Simulation summary

Within r2SCAN, an O atom (bonded to 2 In and 1 Ga at 1.83 to 2.12 Å) in amorphous In-Ga-Zn-O (In:Ga:Zn = 3:1:1) (defect-free, quenched sample 2) (remark: such values missed their lab check; a learned potential made the glass) is found to have a NQCC C_Q for ¹⁷O of 5.75 MHz and a η_Q of 0.36.

An O atom (bonded to 3 In and 1 Zn; 2.53 Å from the defect) at interstitial H (charge -1; as a hydroxyl; nearest metals In at 2.6 Å, In at 2.7 Å, In at 3.0 Å, In at 3.0 Å and In at 3.1 Å) in amorphous In-Ga-Zn oxide (In:Ga:Zn = 3:1:2) was studied in r2SCAN (remark: such values missed their lab check; a learned potential made the glass; the structure isn't a minimum in HSE06; it may ionize in a larger cell; metals trap two of the electrons, and in HSE06 such forms are almost never as stable as charge +1; includes a lasting rearrangement of the glass), where its NQCC C_Q for ¹⁷O equals -1.51 MHz and its η_Q equals 0.51.

An O atom (bonded to 4 In at 2.13 to 2.26 Å) in a-In-Zn-O (cation ratio In:Zn = 2:1) (defect-free, quenched sample 1) was studied in HSE06 on r2SCAN geometries (remark: such values missed their lab check; a learned potential made the glass), where its NQCC C_Q for ¹⁷O equals 1.32 MHz.

An O atom (bonded to 3 In and 1 Zn; 3.63 Å from the defect) at an O vacancy (charge 0; the missing O was bonded to 4 In; nearest metals In at 1.7 Å, In at 1.9 Å, In at 2.4 Å, In at 2.7 Å and In at 3.6 Å) in amorphous In-Ga-Zn-O (In:Ga:Zn = 2:1:1) was studied in r2SCAN (remark: such values missed their lab check; a learned potential made the glass), where its NQCC C_Q for ¹⁷O equals -3.71 MHz and its η_Q equals 0.45.

An O atom (bonded to 2 In and 2 Ga; to 1 In and 2 Ga without the defect; 2.74 Å from the defect) at an O vacancy (charge 0; the missing O was bonded to 1 In and 2 Ga; nearest metals Ga at 1.6 Å, Ga at 1.7 Å, In at 2.0 Å, Ga at 3.0 Å and Ga at 3.3 Å) in amorphous In-Ga-Zn-O (In:Ga:Zn = 1:4:1) was studied in LAK on r2SCAN geometries (remark: such values missed their lab check; a learned potential made the glass), where its NQCC C_Q for ¹⁷O equals -3.03 MHz.

Within HSE06 on r2SCAN geometries, an O atom (bonded to 3 In and 1 Zn; 3.55 Å from the defect) at interstitial H (charge -1; as H on metal; nearest metals In at 1.8 Å, In at 1.9 Å, Ga at 3.1 Å, Ga at 3.2 Å and Zn at 3.4 Å) in amorphous form of InGaZnO4 (remark: such values missed their lab check; a learned potential made the glass; usually not the lowest form at this charge; includes a lasting rearrangement of the glass) is found to have a NQCC C_Q for ¹⁷O of -2.28 MHz.

Within r2SCAN, an O atom (bonded to 3 In and 1 Ga; 3.95 Å from the defect) at interstitial H (charge -1; as H on metal; nearest metals In at 1.8 Å, In at 1.9 Å, Ga at 3.1 Å, In at 3.2 Å and In at 3.4 Å) in a-In-Ga-O (cation ratio In:Ga = 3:1) (remark: such values missed their lab check; a learned potential made the glass; usually not the lowest form at this charge; includes a lasting rearrangement of the glass) is found to have a NQCC C_Q for ¹⁷O of 2.70 MHz and a η_Q of 0.74.

Within HSE06 on r2SCAN geometries, an O atom (bonded to 1 In and 2 Ga at 1.87 to 2.24 Å) in a-In-Ga-O (cation ratio In:Ga = 2:1) (defect-free, quenched sample 1) (remark: such values missed their lab check; a learned potential made the glass) is found to have a NQCC C_Q for ¹⁷O of 2.66 MHz.

Within r2SCAN, an O atom (bonded to 1 In, 2 Ga and 1 Zn; 2.80 Å from the defect) at interstitial H (charge +1; as a hydroxyl; nearest metals Ga at 2.3 Å, Ga at 2.5 Å, Ga at 2.6 Å, In at 2.7 Å and In at 3.5 Å) in amorphous In-Ga-Zn-O (In:Ga:Zn = 2:2:1) (remark: such values missed their lab check; a learned potential made the glass; includes a lasting rearrangement of the glass) is found to have a NQCC C_Q for ¹⁷O of -3.26 MHz and a η_Q of 0.63.

An O atom (bonded to 1 In, 1 Ga and 2 Zn at 1.87 to 2.20 Å) in amorphous In-Ga-Zn oxide (In:Ga:Zn = 3:2:1) (defect-free, quenched sample 1) was studied in r2SCAN (remark: such values missed their lab check; a learned potential made the glass), where its NQCC C_Q for ¹⁷O equals -2.20 MHz and its η_Q equals 0.06.

An O atom (bonded to 2 In, 1 Ga and 1 Zn; 3.37 Å from the defect) at interstitial H (charge -1; as a hydroxyl; nearest metals Zn at 2.3 Å, Zn at 2.3 Å, Ga at 2.5 Å, Ga at 2.8 Å and In at 3.0 Å) in amorphous In-Ga-Zn-O (In:Ga:Zn = 1:1:2) was studied in HSE06 on r2SCAN geometries (remark: such values missed their lab check; a learned potential made the glass; metals trap two of the electrons, and in HSE06 such forms are almost never as stable as charge +1), where its NQCC C_Q for ¹⁷O equals 2.45 MHz.

Within r2SCAN, an O atom (bonded to 2 In and 1 Ga; 3.67 Å from the defect) at an O vacancy (charge +2; the missing O was bonded to 1 In and 2 Ga; nearest metals Ga at 2.1 Å, In at 2.4 Å, Ga at 2.5 Å, Ga at 3.2 Å and Ga at 3.4 Å) in amorphous In-Ga-Zn-O (In:Ga:Zn = 1:2:1) (remark: such values missed their lab check; a learned potential made the glass) is found to have a NQCC C_Q for ¹⁷O of 3.78 MHz and a η_Q of 0.19.

An O atom (bonded to 3 Ga; 3.06 Å from the defect) (the higher in coupling of 2 such) at an O vacancy (charge 0; the missing O was bonded to 3 Ga; nearest metals Ga at 1.6 Å, Ga at 1.6 Å, Ga at 1.9 Å, Ga at 3.4 Å and Ga at 3.5 Å) in amorphous form of Ga2O3 was studied in HSE06 on r2SCAN geometries (remark: such values missed their lab check; a learned potential made the glass), where its NQCC C_Q for ¹⁷O equals 5.09 MHz.

An O atom (bonded to 2 Ga and 1 Zn at 1.89 to 1.97 Å) in amorphous In-Ga-Zn oxide (In:Ga:Zn = 2:3:1) (defect-free, quenched sample 2) was studied in r2SCAN (remark: such values missed their lab check; a learned potential made the glass; the sign means little, as η is near 1), where its NQCC C_Q for ¹⁷O equals -4.52 MHz and its η_Q equals 0.98.

An O atom (bonded to 3 In and 1 Ga at 2.09 to 2.24 Å) in amorphous In-Ga-Zn-O (In:Ga:Zn = 10:1:1) (defect-free, quenched sample 4) was studied in r2SCAN with semicore states (remark: such values missed their lab check; a learned potential made the glass; the sign means little, as η is near 1), where its NQCC C_Q for ¹⁷O equals 2.02 MHz.

Within LAK on r2SCAN geometries, an O atom (bonded to 3 In; 2.57 Å from the defect) at interstitial H (charge -1; as a hydroxyl; nearest metals In at 2.3 Å, In at 2.5 Å, Zn at 2.5 Å, In at 2.6 Å and In at 2.8 Å) in amorphous In-Ga-Zn-O (In:Ga:Zn = 4:2:3) (remark: such values missed their lab check; a learned potential made the glass; metals trap two of the electrons, and in HSE06 such forms are almost never as stable as charge +1) is found to have a NQCC C_Q for ¹⁷O of 3.70 MHz.